DFT results

r2SCAN predicts that an In atom (neighbours O at 2.06, 2.07, 2.21 and 2.45 Å; H at 1.90 Å; nearest metal Zn at 2.80 Å; 1.9 Å from the defect) at an O vacancy holding one H (charge 0; as H on metal; the missing O was bonded to 1 In and 2 Zn; nearest metals Zn at 1.9 Å, In at 2.4 Å, Zn at 2.9 Å, Ga at 3.1 Å and Ga at 3.4 Å) in low-density a-InGaZnO4 (ρ = 5.24 g/cm³) (remark: a learned potential made the glass; the structure isn't a minimum in HSE06; this form is never the stable one in HSE06) has an integrated s spin density within the atom's PAW sphere of 0.012 electrons, a p-orbital spin population in the atom's PAW sphere of 0.013 electrons and an atomic d spin population ρ_d within the PAW radius of 0.003 electrons.
HISS predicts that V_N near the Si4O5N2/Si(001) interface (0.6 Å into the Si from interface 1, at a site bonded to 3 Si, Fermi level at the VBM of Si, against N2 molecules) (remark: one site in one model; the carrier is trapped on other atoms nearby; not checked against measurements) has a ΔH_f (q = 0) of 3.14 eV.
r²SCAN molecular dynamics predicts that one impact of a neutral 14.3 eV Xe atom on bare Pt(111) (incident at 45° from the normal, on a line that passes 1.72 Å from Pt at the top and 1.99 Å from Pt at the top, slab at 0 K, depths below the host's highest atom, negative above it) (remark: one trajectory, not a mean) has a slab KE at t = 299 fs of 2.20 eV.
PBEsol on rescaled r²SCAN geometries gives a freestanding 0.67-nm-thick (110)-oriented thin film of molybdenum (Im-3m, No. 229) (3-atomic-layer-thick film) (remark: this method missed its lab check on elements' work functions) a workfunction ϕ of 4.80 eV.
transition-state theory on r²SCAN+rVV10 (no better than guessing on published processes) predicts that the initial uptake of MoCl5 after the inhibitor 1-hexyne (100 Pa; a layer with a one-molecule gap in each cell wherever it stays) on bare TiN(100) surface versus an amorphous SiO2 surface with 4.1 OH per nm² (precursor supplied at 10 Pa) (remark: this method missed its lab check on sticking probabilities; first steps on ideal surfaces, not a film's selectivity; one patch of a glass that a learned potential made; the slab has a lower form; this approach missed its lab check on selectivity; uptake on SiO2 may be too low; uptake on TiN(100) is rough) has a decades of uptake selectivity, TiN(100) over SiO2, at 250 °C of 1.0, a decades of uptake selectivity, TiN(100) over SiO2, at 400 °C of 1.8 and a decades of uptake selectivity, TiN(100) over SiO2, at 550 °C of 2.2.
transition-state theory on rev-vdW-DF2//r²SCAN+rVV10 predicts that the reaction N-H* + Ru(EtCp)2 → N-Ru(EtCp)* + EtCpH (Ru(EtCp)2 = bis(ethylcyclopentadienyl)ruthenium) at a full inhibitor layer of pivalic acid (bound by tBuCOOH + NH2* → C5H9O2* + NH3; 3.4 per nm²), less one molecule per cell, on a-Si3N4 with an areal density of 4.3 per nm² for NH2 and 4.3 per nm² for NH (supercell area 1.16 nm², p_gas = 10 Pa) (remark: not checked against measurements; a higher saddle may lie on the way; its edge-sharing tetrahedra may be unusually reactive; one patch of a glass that a learned potential made; the slab has a lower form; with estimated vibrations) has a log10(r_net / s⁻¹) per site at 150 °C, competing reactions neglected of -42.0, a log10(r_net / s⁻¹) per site at 250 °C, competing reactions neglected of -34.2 and a log10(r_net / s⁻¹) per site at 350 °C, competing reactions neglected of -28.9.
r²SCAN+rVV10 gives one Co atom on free-standing pristine monolayer 1T-PtS2 (at its deepest site) a total spin moment M_tot of 3 μB.
r2SCAN gives a Zn atom (bonded to 4 O at 1.94 to 2.01 Å) in amorphous In-Ga-Zn oxide (In:Ga:Zn = 1:3:2) (defect-free, quenched sample 4) (remark: such values missed their lab check; a learned potential made the glass) a ⁶⁷Zn quadrupole coupling C_Q (eQV_zz/h) of -12.3 MHz and an asymmetry parameter η of the electric field gradient tensor of 0.55.
r²SCAN+rVV10 predicts that polar Pca2₁ ZrO2 with cation-site fractions of 12.5% Al and 12.5% Nb (zero stress, single Zr24Al4Nb4O64 SQS, single domain, axis 1 ∥ long axis, axis 3 ∥ P (fluorite reference)) (remark: not checked against measurements) has an effective d33,f of a film clamped by its substrate, along c of -5.41 pm/V.
PBE0-D3(BJ)//ωB97X-D3(BJ) predicts that the gas-phase dissociative electron attachment e⁻ + BH2Me → BH2 + CH3⁻ (remark: not checked against measurements) has a reaction threshold energy from thermochemistry at 0 K of 4.49 eV.
r²SCAN-D4//ωB97X-D3(BJ) predicts that gaseous CF3OCF3 (name: bis(trifluoromethyl) ether) (remark: not checked against measurements) has an EA_ad (anion is a loosely bound fragment complex) of 0.47 eV and a VDE of the anion (dissociated into weakly bound fragments) of 4.58 eV.
LAK on r²SCAN geometries predicts that an O atom (bonded to 1 In, 1 Ga and 1 Zn; 2.50 Å from the defect) at an O vacancy holding two H (charge 0; as two H on metals; the missing O was bonded to 3 In; nearest metals In at 2.0 Å, In at 2.2 Å, In at 2.3 Å, Ga at 3.0 Å and Zn at 3.1 Å) in amorphous In-Ga-Zn oxide (In:Ga:Zn = 4:2:3) (remark: such values missed their lab check; a learned potential made the glass) has an oxygen-17 quadrupolar coupling C_Q of 4.75 MHz.
ωB97M-V/SMD//B3LYP-D4 gives the aqueous oxidation of the Ge-Ge bond of GeH(SiH3)2-GeH3 (a cluster model of SiGe) by peracetic acid (one-step oxidation, [etchant] = 1 M, 3 extra explicit H2O) (remark: this method missed its lab check) an electronic complexation energy (reactant complex minus separated reactants) of -34.7 kJ/mol and a relative electronic energy of the product complex (separated reactants set to zero) of -383.3 kJ/mol.
CCSD(T)//ωB97X-D3(BJ) predicts that the ionizing electron–molecule collision e + Si(NH2) → NH2 + Si⁺ + 2e in the gas phase (remark: not checked against measurements) has a reaction threshold energy from thermochemistry at 0 K of 12.45 eV.
ωB97M-V without VV10//ωB97X-D3(BJ) gives gaseous PH(NH2) (name: amidohydridophosphorus) (remark: a structure keeps a stray imaginary mode) a dipole moment of 2.00 D.
a collision-limit estimate on ωB97M(2)//PBE0-D3(BJ) gives the gas-phase reaction WF3(OH)3 → WF3(OH)2 + OH (remark: not checked against measurements) a log10 k_∞ (s⁻¹), upper bound, 200 °C of -21.4, a log10 k_∞ (s⁻¹), upper bound, 300 °C of -14.4 and a log10 k_∞ (s⁻¹), upper bound, 400 °C of -9.6.
CCSD(T)//ωB97X-D3(BJ) predicts that the dissociative attachment process e + MoHF5 → H + MoF5⁻ in the gas phase (remark: not checked against measurements; some of this molecule's thresholds have a large triples correction) has a reaction threshold energy from thermochemistry at 0 K of -2.19 eV.
transition-state theory on ωB97M-V//r²SCAN+rVV10 gives the etch step CH2F2(g) → CH2F (on 1 O and 1 Sr) + F (on 2 Sr) (CH2F2 breaking its C-F bond) on pristine tetragonal SrTiO3(001) with SrO termination (1.21 nm² supercell) (remark: not checked against measurements) a log10 of the gas-surface reaction rate per open site in s⁻¹ at 1 Torr and 25 °C, gas phase as the initial state of -25.3, a log10 of the gas-surface reaction rate per open site in s⁻¹ at 1 Torr and 250 °C, gas phase as the initial state of -13.7, a log10 of the gas-surface reaction rate per open site in s⁻¹ at 1 Torr and 600 °C, gas phase as the initial state of -7.2, a log10 of the rate constant (s⁻¹) from the adsorbed state at 25 °C of -22.9, a log10 of the rate constant (s⁻¹) from the adsorbed state at 250 °C of -7.7 and a log10 of the rate constant (s⁻¹) from the adsorbed state at 600 °C of 0.4.
CCSD(T) with measured sublimation enthalpies predicts that the reaction Ru(C6H6)(chd)(g) + 6 N2H4(g) → Ru(s) + 12 HCN(g) + 13 H2(g) (chd: 1,3-cyclohexadiene) has an enthalpy of reaction at 298 K of 7.65 eV.
HSE06 on r²SCAN+rVV10 geometries gives layered hexagonal (held flat) AlN with La on 8.33% of the cation sites (clamped to the wurtzite phase's (0001) plane at +3% biaxial strain, one quasi-random Al44La4N48 cell) (remark: not checked against measurements) a relative energy with respect to the wurtzite film of 260.3 meV per formula unit.
PBEsol gives an nitrogen vacancy in a stack of a-Al2O3 between two TiN(001) electrodes (4.2 Å deep in the electrode from interface 1, site with 6 Ti nearest neighbours, areal density 8.6×10¹³ cm⁻²) (remark: one site in one model; only its sign was checked against measurements) a change in n-type Schottky barrier height, ΔSBH_n (positive with rising EWF) of 0.02 eV.
CCSD(T)//ωB97X-D3(BJ) gives the gas-phase insertion reaction of SiH2 with GaF3 giving Ga(SiH2F)F2 a ΔH_rxn at 298 K of -302.4 kJ/mol.
transition-state theory on RPBE with r²SCAN+rVV10's prefactor gives one adsorbed Ir atom at an A-type step (square, {100}-like step face) on Ir(111) (remark: the same calculation in r2SCAN+rVV10 missed its lab check on barriers) a hopping rate per path for step descent at 25 °C of 170000 s⁻¹, a hopping rate per path for step descent at 100 °C of 4.5e+06 s⁻¹, a hopping rate per path for step descent at 250 °C of 1.9e+08 s⁻¹ and a hopping rate per path for step descent at 400 °C of 1.5e+09 s⁻¹.
HSE06-D3(BJ) on r²SCAN+rVV10 geometries predicts that a bilayer of H-MoSTe (S-Mo-Te from the bottom) on WSe2 in AbA BcB stacking (stacking order: bottom → top, anions: uppercase, in-plane lattices: strained to match) (remark: not checked against measurements) has an electrostatic potential difference (vacuum above minus vacuum below) of 1443.7 mV.
PBEsol on HSE06 geometries gives the zinc–nitrogen complex (Zn_Si–N_Si) in silicon (charge 0, spin 1/2, about Cs symmetry, nucleus: Si with 3 Si at 2.32 to 2.36 Å and 1 Zn at 2.48 Å, with the most spin, mean of 2 alike) a spin density integrated over the atom's Voronoi cell of 0.109 electrons.
HSE06 predicts that H-decorated O vacancy near the interface of amorphous SiO2 on amorphous InGaZnO4 (interface model 2) (0.5 Å into the a-InGaZnO4 from interface 2) (remark: one site in one model) has a net spin moment of the cell at charge +1 of 0.00 μB, a nearest-neighbor distance of the H atom, to In, charge state +1 of 1.91 angstrom and a q_IAO(H), charge state +1 of -0.23 e.
RPBE//rev-vdW-DF2 predicts that WCl6(ads) on W(110) (remark: the same calculation in rev-vdW-DF2 missed its lab check; some starts fell apart, so it may be short-lived) has a surface binding energy of the adsorbate, E_b (negative if bound) of -1.64 eV and a formation energy, ΔE_form, using solid W, HCl gas and H2 gas as references of -2.39 eV.
TASK on r²SCAN geometries gives InGaZnO4 (R3m) containing 1.4×10²¹ cm⁻³ of Se_O defects (2.78% of O sites) (crystal with Ga and Zn in separate layers, periodic array of neutral dopants, site beside 1 Ga and 3 Zn, at the undoped r2SCAN lattice, site symmetry m, no spin-orbit coupling) (remark: not checked against measurements; another form is close in energy, and other methods may prefer it) a CBM shift upon doping, with host-core alignment of 0.067 eV, a retained spectral weight at the conduction band minimum (CBM) of 97 % and a selenium character of the conduction band edge of 1.2 %.
HISS gives interstitial F in amorphous In-Ga-Zn oxide (In:Ga:Zn = 2:1:2) (at a site where it rests at charge -1 as a fluoride ion, with F bonded to Zn at 1.95 Å, In at 2.09 Å, Fermi level at the conduction band minimum, against ½F2) (remark: a learned potential made the glass; not checked against measurements; one site in one model) a charged-state formation energy (q = -1) of -3.23 eV.
r²SCAN-D4/SMD//B3LYP-D4 with 12 explicit outer waters gives the loss of H⁺ from C3H4O4 to give C3H3O4⁻ in water (ligand, in any protonation state: malonate) (remark: the method's mean absolute error on like measurements is 2.0 log units; a structure keeps a stray imaginary mode) a dissociation constant (pKa, 25 °C) of 1.0.
ωB97M-V//ωB97X-D3(BJ) predicts that the gas-phase dissociative electron attachment e⁻ + CHCl2Br → CCl2Br + H⁻ (remark: not checked against measurements) has a reaction threshold energy from thermochemistry at 0 K of 3.19 eV.
transition-state theory on optB88-vdW//r²SCAN+rVV10 gives the reaction BuPO3H2 → O2P(OH)Bu* + H* (by O-H scission; BuPO3H2 = butylphosphonic acid) on bare copper(111) (supercell area 1.48 nm², p_gas = 10 Pa) (remark: r2SCAN+rVV10 missed its lab check on sticking probabilities; assumes that the H is carried off) a log10(r_net / s⁻¹) per site at 150 °C, competing reactions neglected of 4.3, a log10(r_net / s⁻¹) per site at 250 °C, competing reactions neglected of 3.9, a log10(r_net / s⁻¹) per site at 350 °C, competing reactions neglected of 3.3 and a log10(r_net / s⁻¹) per site at 450 °C, competing reactions neglected of 2.7.